Calculations on Al6GaCu7O14 in No. 148 with r2SCAN yield a calculated density of 5.32 g/cm³, an energy above the convex hull of competing phases of 4 meV per atom and a cohesive energy of 5.44 eV per atom.
Calculations on MoCoGeAs in P21/m with r2SCAN yield a calculated density of 8.54 g/cm³, an energy above the convex hull of competing phases of 85 meV per atom, a cohesive energy of 4.40 eV per atom and a N(E_F) of 0.43 per eV per atom.